DFT results

We ran HSE06 hybrid DFT on F on O's site next to Zr on Hf's site in HfO2 (space group Pca21) (charge 0, spin 1/2, on the O site with 3 Hf at a mean 2.10 Å, about C1 symmetry, nucleus: Hf with 7 O at 2.05 to 2.23 Å, 3.38 Å from the atom with the most spin) (remark: hardly checked against measurements for such a metal; the electron may be partly the host's own; the isotropic part lacks core polarization) and found that its smallest-magnitude principal value of the ¹⁷⁷Hf hyperfine tensor is 23.5 MHz, its principal component of A(¹⁷⁷Hf) with the second-largest magnitude is 25.6 MHz and its principal component of A(¹⁷⁷Hf) with the largest absolute value is 26.1 MHz.